| compound | symmetry | theory | remark | result |
|---|---|---|---|---|
| Pd9Au2Bi4 | P-3m1 | DFT-r2SCAN | - | reflectance (λ = 450 nm) 54 %; reflectance (λ = 550 nm) 54 %; reflectance (λ = 633 nm) 56 %; reflectance (λ = 650 nm) 56 % |
| LaFe₆Si₆ | P6/mmm | DFT-r2SCAN | - | elastic constant C11 219 GPa; elastic constant C12 107 GPa; elastic constant C13 54.7 GPa; elastic constant C33 388 GPa; elastic constant C44 78.0 GPa |
| MgV3O9 | C2/c | r2SCAN shifted to the HSE06 gap | - | RI (long-wavelength limit) 2.67; ε_inf 7.14; index of refraction n for 589 nm light 1.22; birefringence in the long-wavelength limit 1.441; birefringence at 589 nm 1.512; direct absorption onset at α = 1 μm⁻¹ 1.17 eV |
| Ni₅Pd₂Pt₅ | C2/m | DFT-r2SCAN | - | minimum nickel–platinum bond distance d_min 2.60 Å; minimum nickel–palladium bond distance d_min 2.62 Å |
| Nb₂RuPd | P4/mmm | DFT-r2SCAN | - | interband ε2 at 3 eV 19; interband ε2 at 5 eV 13 |
| La₆CoCl₁₀ | P1̄ | DFT-HSE06 | - | calculated smallest direct gap 0.92 eV |
| Ag₂AuSnSe₄ | I4̄2m | r2SCAN+rVV10 | metallic, and in good metals electrons carry most of the heat | Pugh's ratio B/G 5.70; vl 3.19 km s⁻¹; speed of sound (transverse waves) 1.20 km s⁻¹; mean sound speed 1.36 km s⁻¹; Debye characteristic temperature 136 K; amorphous limit of the lattice thermal conductivity 0.35 W m⁻¹ K⁻¹ |
| IrCl6F2 | P21/c | r2SCAN+rVV10 | - | mean Bader basin volume V_Bader of Ir 13.2 Å3; mean Bader basin volume V_Bader of Cl 24.6 Å3; mean Bader basin volume V_Bader of F 15.9 Å3 |